1. VNi2P3 (space group #62): r2SCAN meta-GGA median-to-maximum ratio of the plasma frequencies along the three principal axes 0.98, α_sol (flat surface) 45 %, T_vis (daylight, 10 nm thick film) 21 %, plasmonic FOM (−Re ε/Im ε) at 633 nm 0.00, 633 nm reflectivity 51 %, difference in reflectivity between polarization directions at a wavelength of 633 nm 4 points
2. Sc5S7 (space group #12): r2SCAN meta-GGA median-to-maximum ratio of the plasma frequencies along the three principal axes 0.44, α_sol (flat surface) 74 %, T_vis (daylight, 10 nm thick film) 80 %, plasmonic FOM (−Re ε/Im ε) at 633 nm 0.00, 633 nm reflectivity 20 %, difference in reflectivity between polarization directions at a wavelength of 633 nm 5 points
3. TaW (space group #65): r2SCAN meta-GGA median-to-maximum ratio of the plasma frequencies along the three principal axes 0.99, α_sol (flat surface) 35 %, T_vis (daylight, 10 nm thick film) 20 %, plasmonic FOM (−Re ε/Im ε) at 633 nm 0.06, 633 nm reflectivity 57 %, difference in reflectivity between polarization directions at a wavelength of 633 nm 3 points
4. Nb3C (space group Pmmn): r2SCAN meta-GGA median-to-maximum ratio of the plasma frequencies along the three principal axes 0.89, α_sol (flat surface) 42 %, T_vis (daylight, 10 nm thick film) 17 %, plasmonic FOM (−Re ε/Im ε) at 633 nm 0.00, 633 nm reflectivity 56 %, difference in reflectivity between polarization directions at a wavelength of 633 nm 8 points
5. Bi2In2Te5 (space group P-3m1): r2SCAN meta-GGA median-to-maximum ratio of the plasma frequencies along the three principal axes 1, α_sol (flat surface) 39 %, T_vis (daylight, 10 nm thick film) 14 %, plasmonic FOM (−Re ε/Im ε) at 633 nm 0.00, 633 nm reflectivity 59 %, difference in reflectivity between polarization directions at a wavelength of 633 nm 0 points
6. CoRu6Si (space group #123): r2SCAN meta-GGA median-to-maximum ratio of the plasma frequencies along the three principal axes 0.90, α_sol (flat surface) 27 %, T_vis (daylight, 10 nm thick film) 9 %, plasmonic FOM (−Re ε/Im ε) at 633 nm 0.23, 633 nm reflectivity 70 %, difference in reflectivity between polarization directions at a wavelength of 633 nm 3 points
7. Cu2ZnGeTe3S (space group Cm): r²SCAN+rVV10 (remark: only rough, in a semimetal) median-to-maximum ratio of the plasma frequencies along the three principal axes 0.68
8. AgSn2Se3 (space group #71): r²SCAN+rVV10 median-to-maximum ratio of the plasma frequencies along the three principal axes 0.76, α_sol (flat surface) 51 %, T_vis (daylight, 10 nm thick film) 16 %, plasmonic FOM (−Re ε/Im ε) at 633 nm 0.00, 633 nm reflectivity 50 %, difference in reflectivity between polarization directions at a wavelength of 633 nm 4 points
9. Hf2Si (space group #140): r2SCAN meta-GGA median-to-maximum ratio of the plasma frequencies along the three principal axes 0.58, α_sol (flat surface) 47 %, T_vis (daylight, 10 nm thick film) 26 %, plasmonic FOM (−Re ε/Im ε) at 633 nm 0.00, 633 nm reflectivity 49 %, difference in reflectivity between polarization directions at a wavelength of 633 nm 3 points
10. Ca2CuGe2 (space group #12): r2SCAN meta-GGA median-to-maximum ratio of the plasma frequencies along the three principal axes 0.81, α_sol (flat surface) 55 %, T_vis (daylight, 200 nm thick film) 0.00 %, plasmonic FOM (−Re ε/Im ε) at 555 nm 0.00, 555 nm reflectivity 45 %, difference in reflectivity between polarization directions at a wavelength of 555 nm 16 points
11. BaPtGaSn2 (space group #107): r2SCAN meta-GGA median-to-maximum ratio of the plasma frequencies along the three principal axes 0.90, α_sol (flat surface) 39 %, T_vis (daylight, 200 nm thick film) 0.00 %, plasmonic FOM (−Re ε/Im ε) at 555 nm 0.00, 555 nm reflectivity 49 %, difference in reflectivity between polarization directions at a wavelength of 555 nm 4 points
12. Sc5Pt4Ge6 (space group #71): r2SCAN meta-GGA median-to-maximum ratio of the plasma frequencies along the three principal axes 0.71, α_sol (flat surface) 51 %, T_vis (daylight, 200 nm thick film) 0.00 %, plasmonic FOM (−Re ε/Im ε) at 555 nm 0.00, 555 nm reflectivity 49 %, difference in reflectivity between polarization directions at a wavelength of 555 nm 11 points
13. CaPdIn (space group #62): r2SCAN meta-GGA median-to-maximum ratio of the plasma frequencies along the three principal axes 0.77, α_sol (flat surface) 36 %, T_vis (daylight, 10 nm thick film) 34 %, plasmonic FOM (−Re ε/Im ε) at 633 nm 0.58, 633 nm reflectivity 60 %, difference in reflectivity between polarization directions at a wavelength of 633 nm 18 points
14. PrGa (space group Cmcm): r2SCAN meta-GGA median-to-maximum ratio of the plasma frequencies along the three principal axes 0.79, α_sol (flat surface) 51 %, T_vis (daylight, 10 nm thick film) 32.7 %, plasmonic FOM (−Re ε/Im ε) at 555 nm 0.00, 555 nm reflectivity 43 %, difference in reflectivity between polarization directions at a wavelength of 555 nm 8 points
15. Pr2NdSi4 (space group Immm): r2SCAN meta-GGA median-to-maximum ratio of the plasma frequencies along the three principal axes 0.70, α_sol (flat surface) 48 %, T_vis (daylight, 10 nm thick film) 26 %, plasmonic FOM (−Re ε/Im ε) at 633 nm 0.00, 633 nm reflectivity 52 %, difference in reflectivity between polarization directions at a wavelength of 633 nm 2 points
16. RaZnBi2 (space group #139): r²SCAN+rVV10 median-to-maximum ratio of the plasma frequencies along the three principal axes 1, α_sol (flat surface) 51 %, T_vis (daylight, 10 nm thick film) 33.6 %